DFT results

Q: What does DFT (r2SCAN) give for Hg2Mn2Ni (space group #139) (remark: the magnetic order is undecided)?
A: The maximum local moment m_max is 4.00 μ_B, the J_s is 1.26 T, the abs(P(E_F)) is 38 % and the energy by which FM order is favored over the best competing order is 0.5 meV per magnetic atom.

Task: estimate the DFT-PBE result for NdMg3 (space group P63/mmc).
Answer: bulk modulus K 37 GPa